Simulation summary

compound, space group, system, method, remark, result
wurtzite GaN, P63mc, "Cu substitutional on Ga (Cu_Ga), defect charge -1, spin moment 1 μ_B, n_def = 1×10²⁰ cm⁻³, scattering by free carriers excluded, direction-averaged", PBEsol (partly with r2SCAN force constants) + T-matrix and Boltzmann transport, the same calculation in r2SCAN missed its lab check on dopants that give free carriers; the defect's scattering is probably a little low; leaves out scattering by the defect's spin or reorientation; sensitive to a small gap between the defect's levels, lattice thermal conductivity κ_L at 300 K including only the force-constant perturbation of the defect 61.1 W m⁻¹ K⁻¹
AsH3 on Ta-ended bare θ-TaN(0001), -, "coverage 1.12 per nm², reacted: split into AsH (on Ta) and 2 × H (on Ta), 2 As-H bonds opened", r2SCAN+rVV10, "this method missed its lab check; the surface is metastable, as it has a lower form", reactive adsorption energy relative to the gas-phase molecule (negative = exothermic) -5.97 eV
gas-phase decomposition of the SnH(OH)2⁻ anion to OH⁻ and neutral SnH(OH), -, -, ωB97M-V//ωB97X-D3(BJ), not checked against measurements, dissociation energy D_0 3.04 eV
gaseous TiCp(NMe2)3, -, name: (cyclopentadienyl)tris(dimethylamido)titanium, binary-encounter-Bethe (BEB) theory on Hartree-Fock orbitals with an ωB97M-V threshold, not checked against measurements; Hartree-Fock's electronic state may differ from DFT's, total electron-impact ionization cross section at 50 eV 35.3 Å²; total electron-impact ionization cross section at 70 eV 37.6 Å²; total electron-impact ionization cross section at 100 eV 36.8 Å²; total electron-impact ionization cross section at 200 eV 29.4 Å²; total electron-impact ionization cross section at 500 eV 17.3 Å²; total electron-impact ionization cross section at 1000 eV 10.5 Å²
amorphous InGaZnO4 of low density (5.53 g/cm³), -, "Ga atom (bonded to 4 O at 1.81 to 1.90 Å), defect-free, quenched sample 4", LAK on r2SCAN geometries, such values missed their lab check; a learned potential made the glass, ⁷¹Ga quadrupole coupling constant (C_Q) 15.1 MHz
diamond cubic Si, Fd-3m, "Mn interstitial (Mn_i), +1 charge state, spin-2, near-C_3v symmetry", r2SCAN on HSE06 geometries, -, total net spin on manganese atoms 3.51 electrons; total net spin on silicon atoms 0.49 electrons
gaseous Bi(vinyl)⁻, -, anion of: vinylbismuth, ωB97M-V//ωB97X-D3(BJ), -, spin multiplicity of the ground state 2
hydroxylated monoclinic ZrO2(-111) facet bearing 4.5 bridging OH groups per square nanometer, -, "reaction Ru(tmm)(CO)3 → Ru(tmm)(CO)2* + CO (Ru(tmm)(CO)3 = tricarbonyl(trimethylenemethane)ruthenium) at a full inhibitor layer of butanethiol (bound by BuSH + OH* → C4H9S* + H2O; 3.0 per nm²), 10 Pa gas pressure, 1.33 nm² cell", transition-state theory on rev-vdW-DF2//r2SCAN+rVV10, not checked against measurements; a spectator ligand has slipped on or left its metal; an unconfirmed saddle; the separated products may be too high; with estimated vibrations, "log₁₀ of the net reaction rate per surface site (s⁻¹) at 150 °C, side reactions ignored -16.9; log₁₀ of the net reaction rate per surface site (s⁻¹) at 250 °C, side reactions ignored -13.7; log₁₀ of the net reaction rate per surface site (s⁻¹) at 350 °C, side reactions ignored -11.6"
CO adsorbed on bare Co(0001), -, "coverage 1.19 per nm², intact", r2SCAN+rVV10, -, deformation energy of the substrate 0.08 eV; adsorbate contribution to the deformation energy 0.15 eV; E_int between the deformed adsorbate and surface -2.09 eV; dispersion component of the adsorption energy from the nonlocal correlation functional -0.17 eV; change in vibrational zero-point energy (ZPE) due to adsorption 0.04 eV; highest harmonic wavenumber of the adsorbate 1802 cm^-1
gas-phase reaction TiEt4 + H2O → TiEt3(OH) + C2H6, -, -, transition-state theory on r2SCAN-D4//PBE0-D3(BJ), not checked against measurements; the barrier from the reactants' complex may be much higher, log10 of the rate per molecule in s⁻¹ at a co-reactant partial pressure of 100 Pa and 200 °C 1.0; log10 of the rate per molecule in s⁻¹ at a co-reactant partial pressure of 100 Pa and 300 °C 1.0; log10 of the rate per molecule in s⁻¹ at a co-reactant partial pressure of 100 Pa and 400 °C 1.1
hydrogenated amorphous silicon carbonitride (SiCN:H) with 21% H (modelled as Si46N32C26H28), -, "one Kr atom, at one cell's lowest site, centred 2.08 Å from the nearest atom of the undisturbed glass, closest contact Kr to H 2.63 Å", PBE0-D3(BJ) on r2SCAN+rVV10 geometries, not checked against measurements; the glass is a bond-switching model; bonds of the glass change, energy of solution from the gas phase (negative if energetically favourable) -0.17 eV
bond scission in a free Mg(O2CH)2 molecule to form Mg(O2CH) and O2CH, -, -, ωB97M-V//ωB97X-D3(BJ), not checked against measurements, energy required to break the bond at T = 0 K 5.72 eV
TiN(100) (clean surface), -, "MoF6 adsorbed on a full inhibitor layer of butanal (bound by butanal → C4H7O* + ½ H2; 5.6 per nm²), 10 Pa gas pressure, 1.78 nm² cell", transition-state theory on rev-vdW-DF2//r2SCAN+rVV10, "not checked against measurements; it binds more strongly between the inhibitors; the adsorbed precursor is ionized, so this holds only at about one per cell; with estimated vibrations", "lg θ_eq for molecular adsorption at 400 °C, with no reactions considered -4.1"
β-phase Si3N4(0001) covered by 6.0 OH and 6.0 NH per nm², -, "pyridine adsorbed, in-plane cell area 1.50 nm²", transition-state theory on ωB97M-V//r2SCAN+rVV10, not checked against measurements; the slab has a lower form, activation energy for molecular desorption from the Arrhenius equation at 250 °C 0.67 eV; log10 k_des (k_des in s⁻¹) for desorption of the intact molecule at 150 °C 8.4; log10 k_des (k_des in s⁻¹) for desorption of the intact molecule at 250 °C 9.9; log10 k_des (k_des in s⁻¹) for desorption of the intact molecule at 350 °C 10.9; log10 k_des (k_des in s⁻¹) for desorption of the intact molecule at 450 °C 11.7
pristine NiAl (110) facet, -, "surface Al atom (bonded to 6 Ni and 4 Al, and to C of the adsorbate; level with the adsorbate-free surface's top heavy atom) beside reacted GaMe3 (split into C2H6Ga (on Ni) and CH3 (on Al and Ni)), surface coverage 1.08 nm⁻²", r2SCAN+rVV10, other products may be lower, smallest bond length d(Al–Ni) 2.44 Å; d_max(Al–Ni) 2.52 Å; minimum bond distance r_min(Al–Al) 2.85 Å; max. Al-Al bond distance 2.97 Å; length of the Al-C bond to the adsorbed species 2.16 Å
T-phase (P4mm) BaTiO3 (001) layer between two grounded Ir (001) contacts, -, "16 cation planes thick, ending in TiO2 below and BaO above, fcc Ir strained to fit the film, abrupt single-domain model", RPBE on r2SCAN+rVV10 geometries, "not checked against measurements; carriers spilled into the film in r2SCAN+rVV10, so barriers and fields reflect a pinned band edge, not the interface; such voltages were far off in lab checks, mostly with the wrong sign", "built-in potential V_bi (n-type Schottky barrier at the top electrode minus that at the bottom, at D = 0) 0.28 V"
Ag-for-Te substitution in a freestanding 2H-phase MoTe2 monolayer, -, -, dielectric-dependent range-separated hybrid r2SCAN, -, preferred charge state when the Fermi level lies at the middle of the band gap 0.00 e; most positive stable charge state 1 e; q_min (stable charge states) -1 e
free-standing 2H-WSe2 monolayer containing W_Se next to V_Se in the opposite Se sublayer, -, -, r2SCAN+rVV10, not checked against measurements, "formation energy when neutral (from bcc W and solid Se) 8.62 eV; energy of formation when neutral, tungsten-rich environment 7.00 eV; energy of formation when neutral, selenium-rich environment 10.24 eV"
amorphous Al2O3 surface with an OH density of 7.2 nm⁻², -, "reaction PCl3 → PCl2(HO)* + Cl* (in which its P-Cl bond parts, with what it took from the surface in brackets), 10 Pa gas pressure, 1.11 nm² cell", transition-state theory on r2SCAN+rVV10, "this method missed its lab check on sticking probabilities; a product has no bond to the surface, and might desorb; includes a surface proton's move; no saddle was found; one patch of a glass that a learned potential made; the product can fall back, so it assumes a further step that takes 1 s; the slab has a lower form", "log₁₀ of the net reaction rate per surface site (s⁻¹) at 150 °C, side reactions ignored 2.1; log₁₀ of the net reaction rate per surface site (s⁻¹) at 250 °C, side reactions ignored -0.7; log₁₀ of the net reaction rate per surface site (s⁻¹) at 350 °C, side reactions ignored -2.6; log₁₀ of the net reaction rate per surface site (s⁻¹) at 450 °C, side reactions ignored -4.0"
polar orthorhombic (Pca21) HfO2 with Ce on 9.38% of the cation sites, -, "stress-free, one quasi-random Hf29Ce3O64 cell, lowest unconstrained path found for polarization reversal in 32 formula units", r2SCAN+rVV10, not checked against measurements, ferroelectric switching energy barrier 57.2 meV per formula unit
AlTi, P4/mmm, "shear displacement of 1/2[1-10] across the (111) slip plane, compressed by 3% perpendicular to the plane, with the work term for that constant stress included", RPBE on r2SCAN geometries, not checked against measurements, unstable stacking fault energy γ_usf with relaxation only normal to the slip plane 1058 mJ/m²
bare Cu(111), -, "1-octanethiol adsorbed, 1.48 nm² cell", optB88-vdW//r2SCAN+rVV10, not checked against measurements, "adsorption energy of the intact molecule, negative when bound -1.46 eV"
the aqueous cleavage of the Si-N bond of Si(NHSiH3)2(OH)-NHSiH3 (a cluster model of silicon nitride) by water (helped by NH3), -, "3 further explicit waters, etchant at 1 mol/L, an alternative to the lowest path found, associative path", LC-ωPBE-D3(BJ)/SMD//B3LYP-D4, this method missed its lab check; ωB97M-V's Si-N barriers are far below those from measured etch rates, "effective activation Gibbs energy at 25 °C (maximum rise above the lowest preceding minimum, reactants included) 69.9 kJ mol⁻¹"
isolated neutral In–Ir diatomic system, -, "energies in the center-of-mass system, collision at zero impact parameter, lowest state found", scalar-relativistic r2SCAN, "not checked against measurements; lacks spin-orbit coupling, which matters here", distance of closest approach at 1 eV 1.961 Å; distance of closest approach at 3 eV 1.886 Å; distance of closest approach at 10 eV 1.726 Å; distance of closest approach at 30 eV 1.511 Å; distance of closest approach at 100 eV 1.243 Å
gaseous bis(ethylcyclopentadienyl)magnesium (Mg(EtCp)2), -, "C atom (bonded to H, 2 C and Mg; C-C 1.42 Å, C-Mg 2.31 Å; one of 4 alike), isolated gas-phase molecule", r2SCAN ΔSCF on r2SCAN+rVV10 geometries, "its lab check passed, but lacked some of these elements", "C 1s binding energy (referenced to the vacuum level, calibrated to one measured line) 289.72 eV; C 1s binding energy shift relative to C bonded to 4 H in gas-phase CH4 -1.12 eV; initial-state contribution to the C 1s core-level shift relative to C bonded to 4 H in gas-phase CH4 0.43 eV; screening term in ΔE_B(C 1s) relative to C bound to 4 H in CH4(g) -1.55 eV"
Al, Fm-3m, "cleavage on the (310) plane, cut between atomic planes 0.63 Å apart", r²SCAN, not checked against measurements, "relaxed cleavage energy (sum over both faces, 1×1 cell) 2.38 J m-2; sum of the unrelaxed surface energies of the two cleavage faces (γ_1 + γ_2) 2.43 J m-2; ideal cleavage strength (rigid separation) 15.1 GPa; opening displacement at peak traction 0.6 Å; unrelaxed cleavage energy per broken bond 0.27 eV"
aqueous cleavage of the Si-O bond of Si(OH)3-OCH3 (a cluster model of deposited SiO2) by water, -, "microsolvated by 3 additional waters, in pure water, associative channel", LC-ωPBE-D3(BJ)/SMD//B3LYP-D4, this method missed its lab check, "effective activation Gibbs energy at 25 °C (maximum rise above the lowest preceding minimum, reactants included) 87.2 kJ mol⁻¹; log10 of the pseudo-first-order Eyring rate constant per bond in s⁻¹ at 25 °C in pure water -2.5"
gaseous PbCl2⁻, -, "doublet, anion of: lead dichloride", ωB97X-D3(BJ), -, centre-to-ligand Pb–Cl distance 2.582 Å; angle Cl-Pb-Cl 100 deg
MoSi2-type ZnTi2, -, -, rev-vdW-DF2, -, nearest-neighbour Ti-Ti distance 2.806 Å; nearest Ti–Zn separation 2.757 Å; nearest-neighbour Zn-Zn distance 2.985 Å
Al substituting for Si at the Σ11 (113)[1-10] symmetric tilt grain boundary in fluorite CoSi2, -, one solute atom per 0.94 nm², GGA-PBEsol, not checked against measurements, energy of the solute at its most stable segregation site minus that on a substitutional site in bulk CoSi2 -0.58 eV
rutile TiO2 with 1 Hf for Ti in 8 formula units, -, "(110) film at +2% biaxial strain, space group Cm, the ideal rutile cell's axes a ≤ b", GGA-PBEsol, "the same calculation in r2SCAN+rVV10 missed its lab check; functionals disagree on whether it's polar; for one orientation of the dopants; the cell is polar, so this may be a frozen ferroelectric's response; r2SCAN+rVV10 missed a lab check of how strain shifts anatase's soft mode; undoped rutile TiO2 comes out much too soft", "soft-mode frequency along the a axis 53 cm^-1; ω_soft (E ∥ b) 53 cm^-1; soft-mode wavenumber along c 53 cm^-1; soft-mode share of the a-axis lattice permittivity 0.31; soft-mode fraction of the ionic dielectric tensor component ε_ion,bb 0.31; soft-mode share of the c-axis lattice permittivity 0.25"
TaSi2, P6222, Co hopping between interstitial positions, r²SCAN, -, m_Co at the TS 0.8 Bohr magnetons; saddle-point relaxation volume 14.4 Å3; nearest cobalt-silicon distance at the transition state 2.06 Å; nearest cobalt-tantalum distance at the transition state 2.47 Å